atomic O on the TiN(100) surface (oxygen overlayer of 5.6 atoms/nm² (4 per cell), most loosely bound atom at its most stable binding site, others left adsorbed) was studied in rev-vdW-DF2 (remark: metastable, as a structure with a displaced host atom lies lower), where its height of O relative to the top atomic plane of the clean surface equals 2.15 Å, its distance from the oxygen atom to its nearest titanium neighbor equals 1.63 Å, its r(O···O) to the closest other O in the layer equals 4.21 Å and its net charge on oxygen (Bader partitioning) equals -0.79 e.
Within rev-vdW-DF2, subsurface O interstitial in Ir(100) (O in its lowest-energy position at depths up to 2.15 Å, 1.7 atoms nm⁻²) (remark: the real surface reconstructs, unlike this one) is found to have a height of O relative to the top atomic plane of the clean surface of -0.47 Å, a distance from the oxygen atom to its nearest iridium neighbor of 2.04 Å and a net charge on oxygen (Bader partitioning) of -0.82 e.